Task: estimate the DFT (r2SCAN) result for Sr4InO5 (I4).
Answer: second-order elastic constant C16 4.5 GPa

Task: estimate the r²SCAN+rVV10 result for rhombohedral ordered BiSbTe1.5Se1.5 (#160).
Answer: second-order elastic constant C11 81.7 GPa, second-order elastic constant C12 21.2 GPa, second-order elastic constant C13 18.6 GPa, second-order elastic constant C33 34.3 GPa, second-order elastic constant C44 17.8 GPa and second-order elastic constant C14 9.2 GPa

Q: What does DFT (r2SCAN) give for orthorhombic SrAgAl2 (#63)?
A: The second-order elastic constant C11 is 116 GPa, the second-order elastic constant C12 is 26.7 GPa, the second-order elastic constant C13 is 43.5 GPa, the second-order elastic constant C22 is 73.7 GPa, the second-order elastic constant C23 is 12.6 GPa and the second-order elastic constant C33 is 92.0 GPa.

Q: What does DFT (r2SCAN) give for In5Ga7 (P1)?
A: The second-order elastic constant C44 is 14.3 GPa, the second-order elastic constant C55 is 17.4 GPa, the second-order elastic constant C66 is 15.6 GPa, the second-order elastic constant C14 is 1.9 GPa, the second-order elastic constant C15 is -1.8 GPa and the second-order elastic constant C16 is -1.6 GPa.